r2SCAN+rVV10//rev-vdW-DF2 predicts that SiH<sub>2</sub>Cl<sub>2</sub>* dissociation to SiHCl<sub>2</sub>* + H* on the Ru/Si termination of CsCl-type RuSi(110), Cl-precovered at 7.2 nm⁻² (lateral cell area: 0.97 nm²) (remark: the same calculation in rev-vdW-DF2 missed its lab check on clean surfaces' barriers; the layer rearranges into a higher form than its reference, and a lower one may exist; an adsorbed state may be short-lived; the surface itself rearranges) has a reverse activation barrier from the separately adsorbed products of 0.43 eV.